Au2BaSi (space group P6_3/mmc) (fixed BaNi2Si cell) was studied in HSE06, where its density of states within about 0.2 eV of the Fermi level equals 0.358 states/eV per atom.
Y5C (space group R-3m) was studied in r2SCAN, where its density of states within about 0.2 eV of the Fermi level equals 1.127 states/eV per atom.
Ni3GeTe4 (space group I-42m) was studied in HSE06, where its density of states within about 0.2 eV of the Fermi level equals 0.506 states/eV per atom.
AgMg2BaSi (space group I4mm) (+3% (001) biaxial strain) was studied in mBEEF (remark: doubtful: the average over energy may be far from the value at the Fermi level itself, and can even change the other way), where its density of states within about 0.2 eV of the Fermi level equals 0.430 states/eV per atom.
PdAs2O6 (space group P-31m) (+1% biaxial strain in the (10-10) plane, other dimensions held) was studied in PBEsol, where its density of states within about 0.2 eV of the Fermi level equals 0.447 states/eV per atom, its energy relative to the unstrained cell equals 2.104 meV/atom and its mean in-plane stress, positive in tension equals 3.347 GPa.
Fe5Hf (space group F-43m) (-1% (001) biaxial strain) was studied in HSE06, where its density of states within about 0.2 eV of the Fermi level equals 0.209 states/eV per atom, its spin polarisation near the Fermi level equals 33.24 % and its largest spin moment on one atom equals 3.127 μB.
Within optB86b-vdW, V3Fe (space group Pm-3n) (on the lattice of V3Rh) (remark: doubtful) is found to have a density of states within about 0.2 eV of the Fermi level of 0.889 states/eV per atom.
Au3Cu4In2 (space group C2/m) (on the lattice of Au3Ag4In2) was studied in PBEsol, where its density of states within about 0.2 eV of the Fermi level equals 0.335 states/eV per atom.
AuRuP (space group F-43m) was studied in PBEsol, where its density of states within about 0.2 eV of the Fermi level equals 0.570 states/eV per atom, its mean Fermi velocity equals 4.560 10⁵ m/s, its shear modulus (Hill average) equals 40.29 GPa, its Young's modulus (Hill average) equals 113.4 GPa, its elastic constant C11 equals 275.0 GPa and its elastic constant C12 equals 168.3 GPa.
MoFeIr2 (space group P4/mmm) (-2.4% uniaxial strain along [001]) was studied in r2SCAN+SOC, where its density of states within about 0.2 eV of the Fermi level equals 0.680 states/eV per atom, its mean Fermi velocity equals 4.035 10⁵ m/s, its energy relative to the unstrained cell equals 10.65 meV/atom and its uniaxial stress, positive in tension equals -10.44 GPa.
Within HISS+SOC, CoIr2Zr (space group P4/mmm) ((100)-plane biaxial strain: -3.6%, cell clamped out of plane) is found to have a density of states within about 0.2 eV of the Fermi level of 0.414 states/eV per atom, a mean Fermi velocity of 6.169 10⁵ m/s, an energy relative to the unstrained cell of 71.12 meV/atom and a mean in-plane stress, positive in tension of -23.98 GPa.
Within rMS-RPBEl, HfMoTa2Si4 (space group Pmmm) is found to have a density of states within about 0.2 eV of the Fermi level of 0.460 states/eV per atom.
Lu2CuO4 (space group I4/mmm) was studied in r2SCAN, where its density of states within about 0.2 eV of the Fermi level equals 0.094 states/eV per atom.
MoHfS2Te2 (space group P-6m2) was studied in rev-vdW-DF2, where its density of states within about 0.2 eV of the Fermi level equals 0.542 states/eV per atom.
Within r2SCAN+D3(BJ), sudovikovite (PtSe2) ([1-100]–[11-20] shear strain: +1.8%) is found to have a density of states within about 0.2 eV of the Fermi level of 0.156 states/eV per atom, a mean Fermi velocity of 3.446 10⁵ m/s, an energy relative to the unstrained cell of 1.341 meV/atom and a shear stress of 1.135 GPa.
Ni2CoFe4 (space group Fmm2) (+1% (001) biaxial strain) was studied in r2SCAN, where its density of states within about 0.2 eV of the Fermi level equals 0.678 states/eV per atom, its spin polarisation near the Fermi level equals -59.65 %, its largest spin moment on one atom equals 2.934 μB, its energy relative to the unstrained cell equals 2.543 meV/atom and its mean in-plane stress, positive in tension equals 3.414 GPa.
Within PBEsol, NiFe (space group Pmma) (fixed FePd cell) is found to have a density of states within about 0.2 eV of the Fermi level of 1.099 states/eV per atom, a mean Fermi velocity of 2.587 10⁵ m/s, a spin polarisation near the Fermi level of -67.05 %, a largest spin moment on one atom of 2.867 μB, a magnetocrystalline anisotropy (positive for an easy axis) of 0.092 meV/atom and a magnetocrystalline anisotropy per volume (positive for an easy axis) of 1.125 MJ/m³. As measured, unstrained Fe0.5Ni0.5 (alloy, Fm-3m) has an ordered moment of 2.54 μB (single crystal, for Fe, 300 K, disordered, neutron scattering). As measured, unstrained NiFe (L1_0, P4/mmm) has a magnetic anisotropy constant of 1.3 MJ/m³ (298 K).
Rh8V (space group I4/mmm) (pressurized to 9 GPa) was studied in TASK, where its density of states within about 0.2 eV of the Fermi level equals 0.941 states/eV per atom.
SbSe2 (space group P-3m1) was studied in r2SCAN+rVV10, where its density of states within about 0.2 eV of the Fermi level equals 0.529 states/eV per atom and its mean Fermi velocity equals 4.785 10⁵ m/s.
WTa3 (space group Immm) was studied in HSE12s+SOC, where its density of states within about 0.2 eV of the Fermi level equals 0.783 states/eV per atom and its mean Fermi velocity equals 5.262 10⁵ m/s.
Within MGGAC, ZrPtSe3Te (space group Cm) is found to have a density of states within about 0.2 eV of the Fermi level of 0.107 states/eV per atom.
TiRh4Zn2Ge (space group P4/mmm) (+1% biaxial strain in the (001) plane) was studied in r2SCAN+SOC, where its density of states within about 0.2 eV of the Fermi level equals 0.311 states/eV per atom.
HfTiS2Se2 (space group P-3m1) (-1% biaxial strain in the (0001) plane) was studied in rev-vdW-DF2, where its density of states within about 0.2 eV of the Fermi level equals 0.249 states/eV per atom, its energy relative to the unstrained cell equals 2.001 meV/atom and its mean in-plane stress, positive in tension equals -1.354 GPa.
Within BLYP, Pt5Pd3Nb (space group Imm2) (remark: doubtful: the average over energy may be far from the value at the Fermi level itself, and can even change the other way) is found to have a density of states within about 0.2 eV of the Fermi level of 0.841 states/eV per atom.